Within PBEsol, a single Y adatom on the Pd(100) surface is found to have an adatom–Pd bond length (shortest) at the lowest-barrier diffusion transition state of 2.41 Å, a height above the topmost atom of the clean surface at the saddle point of the lowest-barrier hop of 1.82 Å, a q_Bader(TS), lowest-barrier hop of 1.45 e and a magnitude of the adatom's Hirshfeld spin moment at the transition state of the lowest-barrier hop of 0.00 μB.